Calculations on Ir adatom on suspended single-layer 1H-MoS₂ with a single Re_Mo substitution (at the saddle point for penetration through the sheet) with r2SCAN+rVV10 yield a shortest Ir-Mo distance of 2.58 Å and a deformation energy of the sheet of 6.77 eV.